| Crystal | Case | Functional | Remark | Result |
|---|---|---|---|---|
| amorphous multicomponent oxide with In, Ga and Zn cations in a mole ratio of 4:2:3 | In atom (with a share of the trapped electrons; neighbours O at 2.18, 2.21 and 2.21 Å; nearest metal Zn at 2.65 Å; 3.98 Å from the defect) at an O vacancy holding one H (charge -1; as H on metal; the missing O was bonded to 2 In and 2 Zn; nearest metals Zn at 1.8 Å, Zn at 1.9 Å, In at 2.1 Å, In at 2.5 Å and Zn at 3.6 Å) | LAK ΔSCF on r2SCAN geometries | not checked against measurements; a learned potential made the glass; it may ionize in a larger cell; metals trap two of the electrons, and in HSE06 such forms are almost never as stable as charge +1; without the cell's charged background, about 0.2 eV higher per unit of positive charge | EB(In 3d) − ⟨EB(In 3d, defect-free film)⟩ -0.32 eV |
| elementary step *SiH3N(C(CH3)(NCH(CH3)2))(CH(CH3)2) → *SiH2N(C(CH3)(NCH(CH3)2))(CH(CH3)2) + *H on the Co/Si termination of CoSi(100) | - | harmonic transition-state theory on RPBE//rev-vdW-DF2 | it probably has a faster way to split | log10 of the rate constant of the forward reaction in s⁻¹ at 200 °C 11.0; log10 of the rate constant of the forward reaction in s⁻¹ at 300 °C 11.5; log10 of the rate constant of the forward reaction in s⁻¹ at 400 °C 11.8; log10(k_rev/s⁻¹) at 300 °C, per site at unit coverages 9.4; common logarithm of the reaction probability per molecule striking the surface from the gas at 300 °C -7.0 |